Relaxed structures from a DFT study of interstitial Ni at the Ga core of the perfect 60° dislocation in GaAs (F-43m)

They can include metastable forms and reference structures, such as a clean host or a free molecule. Learned potentials proposed many of the starting structures, and made any amorphous part.

The defect in the dipole's cell (As288Ga288Ni, charge -2), relaxed in r2SCAN:
577
Lattice="18.9511 -19.7375 -0.8986 22.6495 19.7375 0.508 0 0 16.0337" pbc="T T T"
As 24.802 -0.427 -0.196
As 23.012 -3.705 0.01
Ga 18.333 -2.879 -0.005
Ga 25.32 -2.861 0.021
Ga 23.177 -6.167 0.138
As 16.098 -3.754 0.081
As 20.653 -16.859 0.199
Ga 23.029 -16.025 0.198
As 23.192 -13.557 0.229
Ga 25.555 -12.761 0.246
As 25.607 -10.271 0.226
Ga 20.925 -9.451 0.217
As 20.871 -6.991 0.158
As 27.959 -6.913 0.204
Ga 16.265 -6.195 0.218
As 30.349 -3.424 0.187
Ga 16.137 -16.036 0.258
As 16.282 -13.581 0.318
Ga 18.581 -12.741 0.258
As 18.623 -10.285 0.26
Ga 27.954 -9.427 0.267
Ga 30.303 -5.965 0.267
Ga 14.067 -9.481 0.379
As 14.011 -7.059 0.383
Ga 11.644 -3.022 0.41
As 11.138 -0.647 0.381
As 11.786 -10.288 0.503
Ga 32.91 -2.757 0.47
Ga 9.472 -6.374 0.614
As 33.744 -0.397 0.634
As 40.454 -0.435 0.636
As 7.16 -7.054 0.719
As 9.47 -3.99 0.738
Ga 36.073 0.433 0.653
As 36.49 2.874 0.828
Ga 5.172 -2.857 0.868
Ga 1.214 0.44 1.031
Ni 30.498 0.789 1.017
Ga 32.118 3.986 0.99
Ga 34.439 7.042 0.953
As 5.715 -0.44 1.065
Ga 8.138 0.331 1.061
As 8.824 2.745 1.133
As 29.95 3.01 1.12
As 32.126 6.376 1.052
As 11.315 6.008 1.247
Ga 29.812 10.273 1.159
Ga 11.358 3.456 1.262
Ga 13.652 6.933 1.325
Ga 27.56 7.08 1.255
As 13.656 9.454 1.273
As 27.516 9.501 1.264
Ga 16.004 10.277 1.343
Ga 22.977 10.277 1.349
As 16.064 12.762 1.343
Ga 25.332 13.588 1.335
Ga 25.469 3.722 1.425
As 18.405 6.153 1.408
As 25.314 6.177 1.356
Ga 20.715 6.979 1.405
As 20.67 9.442 1.373
As 23.029 12.736 1.374
Ga 18.426 13.557 1.385
As 18.635 16.019 1.439
As 25.506 16.041 1.411
As 14.443 -0.544 1.542
As 16.251 2.837 1.464
As 23.216 2.861 1.516
Ga 18.556 3.686 1.496
Ga 21.007 16.866 1.451
As 28.446 -0.309 1.72
Ga 16.672 0.387 1.669
As 21.344 -0.441 1.756
Ga 23.599 0.417 1.755
As 19.514 -3.717 2.021
Ga 21.79 -2.881 1.985
As 26.597 -3.656 2.06
Ga 14.93 -2.931 2.068
Ga 28.932 -2.718 2.101
Ga 19.544 -16.024 2.214
Ga 22.039 -12.734 2.235
As 22.09 -10.27 2.223
Ga 24.419 -9.451 2.22
As 17.417 -7.015 2.222
As 24.384 -6.979 2.157
Ga 19.694 -6.171 2.155
Ga 26.709 -6.127 2.182
As 17.217 -16.882 2.251
As 19.712 -13.565 2.255
Ga 15.181 -12.729 2.336
As 29.119 -10.309 2.29
Ga 17.481 -9.461 2.27
As 31.473 -6.869 2.307
As 15.2 -10.295 2.368
Ga 12.866 -6.271 2.406
Ga 33.856 -6.115 2.446
As 12.748 -3.857 2.393
Ga 32.656 0.761 2.45
Ga 10.632 -9.532 2.531
As 34.032 -3.64 2.493
Ga 36.47 -2.86 2.548
As 10.61 -7.131 2.591
Ga 6.073 -6.211 2.748
As 37.058 -0.442 2.671
Ga 39.405 0.416 2.665
As 6.159 -3.778 2.848
Ga 8.461 -3.097 2.784
As 33.183 3.098 2.947
Ga 35.462 3.792 2.851
As 35.546 6.215 2.932
As 2.282 -0.414 3.035
As 9.05 -0.729 3.088
Ga 4.656 0.436 3.068
As 5.209 2.865 3.1
Ga 7.655 3.623 3.132
Ga 28.823 3.817 3.144
Ga 30.979 7.098 3.083
As 30.959 9.505 3.142
As 7.762 6.116 3.157
As 28.718 6.251 3.209
Ga 10.14 6.9 3.23
Ga 30.407 0.312 3.265
As 12.668 2.708 3.306
As 24.113 9.45 3.346
Ga 12.487 10.339 3.256
Ga 26.393 10.307 3.281
As 26.424 12.743 3.325
Ga 13.145 0.236 3.425
As 26.624 2.876 3.419
Ga 14.989 3.64 3.424
As 14.878 6.127 3.354
As 21.883 6.157 3.415
Ga 17.209 6.969 3.398
Ga 24.168 6.995 3.362
As 17.18 9.446 3.358
Ga 19.511 10.264 3.377
As 19.573 12.73 3.39
Ga 21.903 13.564 3.387
As 22.103 16.023 3.449
Ga 24.437 16.89 3.432
As 19.766 2.858 3.526
Ga 22.046 3.698 3.501
As 17.89 -0.447 3.722
Ga 20.15 0.408 3.721
Ga 27.089 0.432 3.684
As 24.826 -0.436 3.771
As 23.006 -3.713 4.018
Ga 18.331 -2.882 4.004
Ga 25.312 -2.87 4.018
Ga 23.175 -6.173 4.145
As 16.096 -3.758 4.09
As 20.654 -16.859 4.211
Ga 23.029 -16.024 4.209
As 23.192 -13.557 4.238
As 25.609 -10.269 4.234
Ga 20.923 -9.455 4.225
As 20.868 -6.996 4.167
As 27.96 -6.904 4.211
Ga 16.261 -6.2 4.227
As 30.345 -3.379 4.185
Ga 16.118 -16.042 4.265
As 16.275 -13.586 4.325
Ga 25.555 -12.759 4.255
Ga 18.575 -12.746 4.267
As 18.62 -10.289 4.269
Ga 27.955 -9.42 4.274
Ga 30.3 -5.937 4.276
Ga 14.059 -9.492 4.387
As 14.006 -7.067 4.392
Ga 11.644 -3.023 4.418
As 11.138 -0.647 4.388
As 11.777 -10.304 4.512
Ga 32.919 -2.648 4.467
Ga 9.471 -6.377 4.622
As 33.546 -0.232 4.589
Ga 35.931 0.43 4.65
As 7.159 -7.058 4.727
As 9.47 -3.992 4.745
As 40.459 -0.439 4.668
As 36.467 2.86 4.828
Ga 5.171 -2.858 4.878
Ga 32.109 3.922 5.001
Ga 34.428 7.023 4.958
As 5.713 -0.441 5.076
Ga 8.137 0.33 5.07
Ga 1.217 0.441 5.051
As 8.824 2.745 5.142
As 32.119 6.324 5.056
As 29.867 3.094 5.201
Ga 27.575 7.044 5.23
Ga 29.811 10.269 5.167
Ga 11.358 3.456 5.271
As 11.316 6.008 5.255
Ga 13.652 6.933 5.333
As 13.657 9.455 5.28
As 27.523 9.473 5.258
Ga 25.332 13.586 5.347
Ga 25.469 3.712 5.41
As 18.406 6.153 5.417
As 25.32 6.166 5.357
Ga 20.716 6.979 5.414
As 20.671 9.442 5.382
Ga 16.004 10.278 5.353
Ga 22.977 10.276 5.356
As 23.028 12.735 5.383
As 16.066 12.764 5.355
Ga 18.426 13.561 5.397
As 25.505 16.04 5.422
As 16.253 2.836 5.472
As 23.218 2.854 5.518
Ga 18.558 3.686 5.505
As 18.628 16.022 5.455
Ga 21.002 16.864 5.464
As 14.442 -0.545 5.552
Ga 16.671 0.386 5.679
Ga 23.629 0.412 5.742
Ga 30.267 0.71 5.667
As 21.364 -0.442 5.759
As 28.146 -0.358 5.864
As 19.513 -3.72 6.031
Ga 21.79 -2.884 5.993
As 26.591 -3.662 6.068
Ga 14.929 -2.932 6.076
Ga 28.924 -2.721 6.113
Ga 19.534 -16.027 6.222
Ga 22.036 -12.736 6.243
As 22.089 -10.272 6.232
Ga 24.418 -9.453 6.228
As 17.414 -7.02 6.231
As 24.381 -6.982 6.166
Ga 19.692 -6.175 6.163
Ga 26.706 -6.131 6.19
As 17.202 -16.885 6.256
As 19.708 -13.568 6.264
Ga 15.165 -12.746 6.343
As 29.119 -10.307 6.297
Ga 17.474 -9.468 6.278
As 31.474 -6.865 6.307
As 15.191 -10.308 6.376
Ga 12.865 -6.273 6.414
Ga 33.853 -6.092 6.445
As 12.748 -3.858 6.401
Ga 10.632 -9.534 6.539
As 34.017 -3.608 6.484
As 10.61 -7.133 6.599
Ga 36.453 -2.849 6.562
As 36.985 -0.424 6.663
Ga 39.358 0.416 6.669
Ga 32.475 0.675 6.663
Ga 6.074 -6.216 6.756
Ga 8.462 -3.099 6.792
Ga 35.426 3.756 6.848
As 6.161 -3.782 6.855
As 35.526 6.187 6.939
As 33.141 3.031 6.97
As 9.052 -0.73 7.095
As 2.282 -0.414 7.051
Ga 4.656 0.437 7.08
As 5.21 2.865 7.109
Ga 7.656 3.624 7.141
Ga 30.987 7.09 7.087
As 30.961 9.499 7.147
Ga 28.756 3.895 7.205
As 7.762 6.117 7.165
As 28.703 6.306 7.243
Ga 10.141 6.902 7.238
As 12.669 2.708 7.314
Ga 12.488 10.342 7.261
Ga 26.403 10.284 7.283
As 26.428 12.727 7.329
Ga 13.146 0.235 7.434
Ga 14.99 3.64 7.432
As 14.879 6.127 7.361
As 21.888 6.153 7.422
Ga 17.209 6.969 7.406
Ga 24.174 6.991 7.365
As 17.18 9.447 7.367
As 24.117 9.445 7.351
Ga 19.511 10.265 7.385
As 19.572 12.73 7.4
Ga 21.902 13.563 7.396
Ga 24.434 16.891 7.44
As 19.77 2.856 7.534
As 26.584 2.91 7.452
Ga 22.052 3.694 7.509
As 22.101 16.022 7.46
As 17.897 -0.446 7.729
Ga 20.161 0.407 7.725
As 24.769 -0.435 7.824
Ga 26.984 0.489 7.789
As 23.007 -3.712 8.028
Ga 18.332 -2.882 8.013
Ga 25.313 -2.865 8.029
As 16.096 -3.758 8.098
As 20.647 -16.861 8.218
Ga 23.026 -16.025 8.216
As 23.19 -13.558 8.247
As 25.607 -10.271 8.243
Ga 20.92 -9.456 8.233
As 20.867 -6.996 8.176
As 27.957 -6.911 8.218
Ga 16.262 -6.2 8.235
Ga 23.174 -6.173 8.154
As 30.331 -3.416 8.19
Ga 16.106 -16.047 8.271
As 16.267 -13.59 8.334
Ga 25.554 -12.761 8.263
Ga 18.569 -12.748 8.274
As 18.617 -10.291 8.277
Ga 27.954 -9.426 8.283
Ga 30.299 -5.962 8.282
Ga 14.061 -9.491 8.395
As 14.007 -7.066 8.4
Ga 11.645 -3.024 8.426
As 11.14 -0.649 8.396
As 11.779 -10.302 8.52
Ga 32.884 -2.713 8.489
Ga 9.472 -6.378 8.631
As 7.161 -7.061 8.736
As 40.425 -0.434 8.672
As 33.486 -0.297 8.665
Ga 35.894 0.432 8.67
As 9.471 -3.993 8.754
As 36.447 2.859 8.836
Ga 5.174 -2.858 8.883
Ga 32.13 3.943 9.009
Ga 34.433 7.026 8.966
As 5.721 -0.442 9.081
Ga 8.143 0.331 9.076
Ga 1.197 0.441 9.058
As 8.827 2.746 9.149
As 32.124 6.339 9.07
As 29.878 3.141 9.209
Ga 29.815 10.264 9.176
Ga 11.36 3.457 9.278
As 11.317 6.009 9.263
Ga 13.653 6.934 9.34
Ga 27.569 7.056 9.275
As 13.656 9.457 9.286
As 27.523 9.482 9.281
Ga 25.334 13.585 9.345
Ga 25.453 3.738 9.449
As 18.407 6.151 9.423
As 25.312 6.184 9.378
Ga 20.717 6.977 9.419
As 20.672 9.439 9.388
Ga 16.002 10.286 9.358
Ga 22.978 10.273 9.361
As 23.031 12.731 9.387
As 16.06 12.776 9.357
Ga 18.423 13.565 9.404
As 25.508 16.038 9.424
As 16.254 2.836 9.48
As 23.211 2.86 9.54
Ga 18.56 3.684 9.512
As 18.621 16.028 9.462
Ga 20.995 16.866 9.472
As 14.445 -0.544 9.559
Ga 16.674 0.386 9.685
As 21.342 -0.443 9.784
As 28.257 -0.352 9.812
Ga 23.596 0.417 9.785
As 19.514 -3.72 10.04
Ga 21.791 -2.883 10.004
Ga 30.26 0.909 10.021
As 26.601 -3.649 10.079
Ga 14.929 -2.932 10.084
Ga 28.951 -2.755 10.132
Ga 19.53 -16.027 10.228
As 22.09 -10.269 10.24
Ga 24.421 -9.449 10.236
As 17.415 -7.019 10.239
As 24.386 -6.975 10.174
Ga 19.692 -6.174 10.172
Ga 26.714 -6.126 10.199
As 17.194 -16.887 10.262
As 19.705 -13.567 10.271
Ga 22.035 -12.735 10.251
As 29.119 -10.31 10.307
Ga 17.475 -9.466 10.287
As 31.473 -6.874 10.318
Ga 15.169 -12.742 10.354
As 15.193 -10.304 10.385
Ga 12.866 -6.273 10.422
As 12.748 -3.858 10.409
Ga 10.634 -9.535 10.55
Ga 33.852 -6.104 10.46
As 34.009 -3.621 10.509
As 10.611 -7.133 10.608
Ga 36.444 -2.852 10.571
As 36.936 -0.42 10.689
Ga 39.331 0.416 10.683
Ga 32.55 0.707 10.739
Ga 6.074 -6.21 10.761
Ga 8.463 -3.096 10.8
As 6.161 -3.778 10.862
Ga 35.443 3.771 10.866
As 2.29 -0.418 11.044
As 33.157 3.065 10.989
As 35.53 6.198 10.952
As 9.053 -0.728 11.103
Ga 4.661 0.436 11.08
As 5.211 2.865 11.115
Ga 7.657 3.623 11.147
Ga 30.994 7.09 11.109
As 7.762 6.116 11.173
Ga 10.141 6.9 11.246
As 30.963 9.498 11.159
As 12.669 2.709 11.322
Ga 28.794 3.862 11.291
As 28.718 6.285 11.269
Ga 12.488 10.335 11.27
Ga 26.391 10.312 11.289
As 26.424 12.747 11.336
Ga 13.146 0.237 11.44
Ga 14.99 3.64 11.439
As 14.879 6.127 11.368
As 21.881 6.158 11.433
Ga 17.209 6.969 11.411
Ga 24.163 7.002 11.384
As 17.181 9.446 11.369
As 24.112 9.454 11.362
Ga 19.512 10.263 11.39
As 19.575 12.728 11.402
Ga 21.905 13.56 11.4
Ga 24.439 16.886 11.444
As 19.766 2.859 11.546
As 26.601 2.914 11.465
Ga 22.045 3.701 11.527
As 22.105 16.018 11.46
As 17.887 -0.447 11.742
Ga 20.146 0.41 11.744
As 24.833 -0.424 11.817
Ga 27.068 0.502 11.786
As 23.015 -3.704 12.037
Ga 18.331 -2.882 12.022
Ga 25.325 -2.86 12.046
As 16.096 -3.758 12.107
As 20.652 -16.86 12.221
Ga 23.028 -16.025 12.221
Ga 20.923 -9.453 12.242
As 20.871 -6.992 12.184
As 27.956 -6.912 12.23
Ga 16.261 -6.2 12.243
Ga 23.178 -6.167 12.163
As 30.33 -3.426 12.214
Ga 16.114 -16.047 12.281
As 16.27 -13.589 12.343
As 23.191 -13.557 12.253
Ga 25.554 -12.761 12.271
Ga 18.573 -12.746 12.283
As 18.62 -10.289 12.285
As 25.607 -10.271 12.251
Ga 27.953 -9.428 12.292
Ga 30.299 -5.973 12.294
Ga 14.06 -9.493 12.405
As 14.007 -7.067 12.409
Ga 11.645 -3.021 12.434
As 11.14 -0.646 12.404
As 11.778 -10.306 12.531
Ga 32.868 -2.711 12.507
Ga 9.473 -6.373 12.638
As 7.161 -7.05 12.741
As 40.459 -0.442 12.651
Ga 35.85 0.438 12.714
As 9.471 -3.989 12.762
As 33.407 -0.282 12.771
Ga 5.174 -2.858 12.892
As 36.454 2.858 12.85
Ga 1.218 0.439 13.049
Ga 32.114 3.912 13.048
Ga 34.427 7.019 12.982
As 5.718 -0.441 13.089
Ga 8.14 0.33 13.085
As 32.12 6.317 13.088
As 8.826 2.745 13.157
Ga 29.813 10.278 13.181
As 29.91 3.01 13.278
Ga 11.359 3.456 13.287
As 11.316 6.007 13.271
Ga 13.653 6.931 13.348
Ga 27.556 7.091 13.264
As 13.657 9.451 13.295
As 27.515 9.509 13.276
As 18.404 6.154 13.432
As 25.313 6.184 13.382
Ga 20.714 6.98 13.432
As 20.67 9.443 13.397
Ga 16.005 10.274 13.365
Ga 22.976 10.278 13.374
As 23.029 12.736 13.397
As 16.068 12.758 13.362
Ga 18.428 13.557 13.408
Ga 25.332 13.588 13.359
As 25.508 16.041 13.435
As 16.25 2.838 13.489
As 23.22 2.863 13.547
Ga 18.555 3.688 13.522
Ga 25.468 3.733 13.472
As 18.631 16.019 13.459
Ga 21.005 16.86 13.473
As 14.44 -0.543 13.568
Ga 16.667 0.388 13.696
As 21.362 -0.437 13.782
As 28.275 -0.343 13.836
Ga 23.625 0.421 13.778
As 19.516 -3.715 14.047
Ga 21.793 -2.879 14.011
As 26.606 -3.649 14.093
Ga 14.93 -2.929 14.092
Ga 19.542 -16.024 14.234
As 22.092 -10.268 14.248
Ga 24.422 -9.448 14.245
As 17.417 -7.015 14.247
As 24.386 -6.974 14.183
Ga 19.695 -6.171 14.18
Ga 26.714 -6.124 14.211
Ga 28.953 -2.738 14.154
As 17.212 -16.883 14.268
As 19.712 -13.565 14.278
Ga 22.039 -12.733 14.259
As 29.118 -10.311 14.315
Ga 17.479 -9.463 14.295
As 31.476 -6.88 14.328
Ga 15.175 -12.736 14.364
As 15.197 -10.3 14.394
Ga 12.868 -6.267 14.43
As 12.749 -3.854 14.418
Ga 33.859 -6.121 14.46
As 34.031 -3.646 14.496
Ga 10.638 -9.523 14.556
As 10.613 -7.124 14.615
Ga 36.468 -2.863 14.573
As 37.037 -0.438 14.644
Ga 39.396 0.416 14.658
Ga 30.104 0.958 14.711
Ga 6.074 -6.211 14.772
Ga 8.462 -3.096 14.809
As 6.16 -3.778 14.872
Ga 32.542 0.715 14.925
Ga 35.467 3.776 14.88
As 33.189 3.075 15.016
As 35.538 6.203 14.964
As 9.05 -0.728 15.113
As 2.285 -0.414 15.054
Ga 4.658 0.436 15.09
As 5.209 2.865 15.123
Ga 30.986 7.118 15.106
Ga 7.655 3.623 15.156
As 7.761 6.115 15.181
As 30.965 9.522 15.161
As 12.667 2.708 15.331
Ga 28.82 3.965 15.259
As 28.697 6.361 15.255
Ga 10.14 6.899 15.254
Ga 12.488 10.332 15.278
Ga 26.394 10.304 15.304
As 26.424 12.742 15.348
Ga 14.987 3.641 15.449
As 14.877 6.128 15.379
As 21.884 6.158 15.44
Ga 17.208 6.969 15.423
Ga 24.168 7 15.391
As 17.18 9.445 15.381
As 24.113 9.452 15.371
Ga 19.511 10.263 15.401
As 19.574 12.728 15.413
Ga 21.903 13.563 15.411
Ga 13.143 0.236 15.451
As 26.64 2.928 15.468
Ga 22.046 3.699 15.532
As 22.105 16.021 15.471
Ga 24.438 16.89 15.454
As 19.765 2.86 15.551
As 17.893 -0.444 15.744
Ga 20.154 0.411 15.742
Ga 27.029 0.489 15.764
